{"compound": "lanthanum yttrium lutetium oxide LaYLu2O6", "space_group": "#123", "method": "PBEsol", "mean atomic volume [A^3/atom]": 15}
{"compound": "ordered K0.5Li0.5Sn2Cl5", "space_group": "#97", "system": "at 3 GPa", "method": "r2SCAN", "mean atomic volume [A^3/atom]": 24}